MACE-MPA-0 (machine-learned potential) run on V2TaCrNb2C6 (C2) (remark: not the ground state; doubtful: the cell and its end members may not have kept one structure) finished: E_mix (ref. VTaNbC3 and VCrNbC3, both Imm2) = -5.192 meV atom⁻¹